The neutral V_Te defect in platinum ditelluride (PtTe2) in Pa-3, #205 (supercell size: 24 atoms, chemical potential limit: Pt-rich) was studied in r2SCAN meta-GGA (remark: doubtful), where its defect formation energy equals 0.94 eV.